PET-OMat-S (machine-learned potential) predicts that Pd6Te (R-3m) has an elastic constant C11 of 217.9 GPa, an elastic constant C12 of 127.4 GPa, an elastic constant C13 of 93.59 GPa, an elastic constant C33 of 251.9 GPa and an elastic constant C44 of 17.96 GPa.
PET-OMAD-S (machine-learned potential) gives LaZnGe (P6₃/mmc, no. 194) (in the CaZnGe lattice) an elastic constant C11 of 153.0 GPa, an elastic constant C12 of 45.85 GPa, an elastic constant C13 of 89.43 GPa, an elastic constant C33 of 54.40 GPa and an elastic constant C44 of 64.51 GPa.